GGA-PBEsol run on hydroxylated (101) face of α-cristobalite SiO₂ with 4.9 OH nm⁻² present as single silanols, band of the umbrella of CH3 bonded to Hf (one mode per cell) at the reacting site after the step O-H* + Hf(MeCp)2Me(OMe) → O-Hf(MeCp)2Me* + MeOH, 1.6 nm² surface cell (remark: not checked against measurements; the product may have lower forms; rough, from few k-points) finished: absolute IR intensity A per cell (E ∥ surface, both directions summed) = 65 km/mol